r2SCAN+rVV10 run on cesium silver lutetium iodide Cs2AgLuI6 in Fm-3m, no. 225 finished: calculated VBM–CBM gap = 2.69 eV
hybrid DFT (HSE06) run on radium barium niobium oxide RaBa3Nb2O9 in P6_3/m, no. 176 finished: calculated VBM–CBM gap = 5.14 eV
r2SCAN+rVV10 run on cesium magnesium hydride Cs3MgH5 in I4/mcm, no. 140 finished: calculated VBM–CBM gap = 2.84 eV
DFT (r2SCAN) run on ScCoGa5 in P4/mmm finished: calculated VBM–CBM gap = 0.00 eV